Calculated properties

Q: What does r2SCAN+rVV10 + transition-state theory with a kT/h prefactor give for a regular Si-Si bond near the interface of SiO2 on Si(001) (model 3) (1.6 Å into the Si from interface 1, total charge 0, reaction: Si-Si + H2S → Si-SH + H-Si) (remark: one path at one site in one model; an end point may not be fully relaxed; more than one step, with one saddle converged; not checked against measurements)?
A: The base-10 logarithm of the zero-point-corrected forward rate in s⁻¹ at 125 °C is -12.5 and the base-10 logarithm of the zero-point-corrected forward rate in s⁻¹ at 400 °C is -1.9.